Computed values

| formula | system | functional | remark | result |
|---|---|---|---|---|
| a-In-Ga-O (cation ratio In:Ga = 1:5) | O atom (bonded to 3 Ga; 3.04 Å from the defect) at interstitial H (charge -1; as a hydroxyl; nearest metals Ga at 2.2 Å, In at 2.6 Å, Ga at 2.8 Å, Ga at 2.8 Å and Ga at 3.1 Å) | LAK on r²SCAN geometries | such values missed their lab check; a learned potential made the glass; metals trap two of the electrons, and in HSE06 such forms are almost never as stable as charge +1; includes a lasting rearrangement of the glass | electric quadrupole coupling constant C_Q of the O-17 nucleus 4.29 MHz |
| a-In–Ga–Zn–O with cation ratio In:Ga:Zn = 1:1:4 | O atom (bonded to 2 Ga and 1 Zn at 1.87 to 2.02 Å), quenched sample no. 6, free of defects | r²SCAN with semicore states | such values missed their lab check; a learned potential made the glass | electric quadrupole coupling constant C_Q of the O-17 nucleus 4.49 MHz |
| a-In–Ga–Zn–O with cation ratio In:Ga:Zn = 1:4:1 | O atom (bonded to 1 In and 2 Ga at 1.83 to 2.09 Å), quenched sample no. 5, free of defects | LAK on r²SCAN geometries | such values missed their lab check; a learned potential made the glass | electric quadrupole coupling constant C_Q of the O-17 nucleus 5.30 MHz |
| a-Ga-Zn-O (cation ratio Ga:Zn = 2:1) | O atom (bonded to 3 Ga; 3.33 Å from the defect) at interstitial H (charge -1; as a hydroxyl; nearest metals Ga at 2.4 Å, Zn at 2.7 Å, Ga at 2.8 Å, Ga at 3.0 Å and Ga at 3.0 Å) | LAK on r²SCAN geometries | such values missed their lab check; a learned potential made the glass; metals trap two of the electrons | electric quadrupole coupling constant C_Q of the O-17 nucleus 4.64 MHz |
| amorphous In-Zn oxide (In:Zn = 2:1) | O atom (bonded to 3 In and 1 Zn at 2.04 to 2.28 Å) (the higher in coupling of 2 such), defect-free, quenched sample 7 | LAK on r²SCAN geometries | such values missed their lab check; a learned potential made the glass | electric quadrupole coupling constant C_Q of the O-17 nucleus 2.45 MHz |
| a-In–Ga–Zn–O with cation ratio In:Ga:Zn = 1:2:1 | O atom (bonded to 2 Ga and 1 Zn at 1.85 to 2.07 Å), quenched sample no. 6, free of defects | LAK on r²SCAN geometries | such values missed their lab check; a learned potential made the glass | electric quadrupole coupling constant C_Q of the O-17 nucleus 4.16 MHz |
| a-In-Ga-O (cation ratio In:Ga = 1:1) | O atom (bonded to 3 In and 1 Ga; to 2 In and 1 Ga without the defect; 3.38 Å from the defect) at an O vacancy with one H 3.2 Å away (charge -1; as H on metal; the missing O was bonded to 1 In and 2 Ga; the metals nearest to the vacant site are In at 1.7 Å, Ga at 1.7 Å, Ga at 2.2 Å, Ga at 2.6 Å and Ga at 3.5 Å) | r²SCAN | such values missed their lab check; a learned potential made the glass; metals trap two of the electrons, and in HSE06 such forms are almost never as stable as charge +1; includes a lasting rearrangement of the glass | electric quadrupole coupling constant C_Q of the O-17 nucleus 3.39 MHz; electric-field-gradient (EFG) asymmetry η 0.89 |
| amorphous In-Ga-Zn oxide (In:Ga:Zn = 3:1:2) | O atom (bonded to 2 In and 2 Zn; 2.72 Å from the defect) at an O vacancy holding one H (charge -1; as H on metal; the missing O was bonded to 3 In and 1 Ga; nearest metals In at 2.0 Å, Ga at 2.1 Å, In at 2.2 Å, In at 2.2 Å and Zn at 3.3 Å) | HSE06 on r²SCAN geometries | such values missed their lab check; a learned potential made the glass; it may ionize in a larger cell; metals trap two of the electrons, and in HSE06 such forms are almost never as stable as charge +1 | electric quadrupole coupling constant C_Q of the O-17 nucleus 2.59 MHz |